crystal  symmetry  theory  remark  magnetic moment [μB per atom]
orthorhombic Mn$_{12}$F$_{23}$  Pmm2  r2SCAN+U+rVV10  the magnetic order is undecided  0.00